Crystal, Symmetry, Case, Theory, Remark, Substitutional energy [eV]
Zr3AlS, Cmcm, "Zr-site Pb (15-fold site), sublattice concentration 1/18", HSE06, -, 2.32
ScTi2Fe3, P4/mmm, "Ti-site vanadium, sublattice concentration 1/8", HSE06, -, 0.25
Fe3Al, P4/mmm, "Fe-site Mo (next to 4 Al and 10 Fe), sublattice concentration 1/24", SevenNet-l3i5 (machine-learned potential), -, 0.61
In3GaBi4, P-43m, "Ga-site Zn, sublattice concentration 1/4", r²SCAN, -, 0.01
SrRu2O6, P-31m, "O-site F, sublattice concentration 1/18", MS1, doubtful: it includes the strain energy of another functional's geometry, -2.21
HfSnSe2Te2, P3m1, "Te-site Cl (next to 3 Sn), sublattice concentration 1/8", r2SCAN+D3(BJ), -, -1.55
La3BiO6, R-3, "La-site Lu, sublattice concentration 1/12", r²SCAN, -, 0.02
LaPtSn, P31m, "Sn-site Sb, sublattice concentration 1/9", PET-OMat-S (machine-learned potential), -, 0.11
AgIn3P2Se2, P-4m2, "P-site Te, sublattice concentration 1/8", PBEsol+D3(BJ), doubtful: it includes the strain energy of another functional's geometry, 0.76
TaCoGe, F-43m, "Ir substituting for Co, 1 in 8", LDA, doubtful: it includes the strain energy of another functional's geometry, 0.33
Pt3Al, I4/mcm, "Au substituting for Pt (site 1 of 2), 1 in 24", PBEsol, -, 0.52
α-AgGaO2, R-3m, "Ga-site Pb, sublattice concentration 1/13", PBEsol, -, 3.88
La4GePTe2, P2/m, "P-site Br, sublattice concentration 1/4", r²SCAN, -, 0.20
Cs4RbCuO2Se, P4/mmm, "Rb-site K, sublattice concentration 1/4", HSE06, doubtful: it includes the strain energy of another functional's geometry, -0.02
Sc3BSn, R-3m, "Sn-site Pb, sublattice concentration 1/7", r2SCAN+rVV10, -, 0.32
Ru5Rh2Al7, P2/m, "Al-site Zn (site 3 of 4), sublattice concentration 1/14", HSE06, -, 2.12
Ge6Si3C, Cm, "Ge-site Bi (site 3 of 6), sublattice concentration 1/18", WC, doubtful: it includes the strain energy of another functional's geometry, 1.69
SrAu2In, R-3m, "In-site Sn, sublattice concentration 1/8", r²SCAN, -, 0.18
MgPt5Pd2, C2/m, "Pd-site Ag, sublattice concentration 1/8", PET-OMat-S (machine-learned potential), -, 0.29
La5Sn3O, P63/mcm, "Sn-site Mn, sublattice concentration 1/12", r²SCAN, doubtful: it includes the strain energy of another functional's geometry, 2.87
ε-TiO, -, "Ti-site Rh (3-fold site), sublattice concentration 1/18", PBEsol, -, 3.96
CdHg4Se3Te2, C2, "Bi substituting for Se (site 1 of 3), 1 in 9", r²SCAN, -, 1.51
Sr2Pt4AlGe3, P-4m2, "Ge-site Si (4-fold site), sublattice concentration 1/12", PBEsol, -, -0.32
ferroelectric LiTaO3, R3c, "Nb substituting for Li, 1 in 8", r2SCAN+D3(BJ), -, 3.52
TiNb2Al2, P4/mbm, "Mn substituting for Ti, 1 in 6", HSE06, -, 0.82
C15 TiCr2, -, "Ti-site Na, sublattice concentration 1/8", PBEsol, -, 4.92
Zr5Ti3N8, Cmm2, "Zr-site Mo (site 1 of 4), sublattice concentration 1/10", r2SCAN+SOC, doubtful: it includes the strain energy of another functional's geometry, 3.00
TiPd2, I4/mmm, "Pd-site As, sublattice concentration 1/18", MACE-MPA-0 (machine-learned potential), -, -0.04
zinc-blende CdTe, F-43m, "Pb substituting for Cd, 1 in 16", r²SCAN, -, 0.83
L21 TaCo2Al, -, "Al-site W, sublattice concentration 1/8", LDA, doubtful: it includes the strain energy of another functional's geometry, 2.81
Mn2Zn5Ga, Pbam, "Ga-site In, sublattice concentration 1/4", HSE06, doubtful: it includes the strain energy of another functional's geometry, 0.46
Ga3AlPSb3, Amm2, "Sb-site Si (next to 4 Ga), sublattice concentration 1/12", r²SCAN, -, 0.78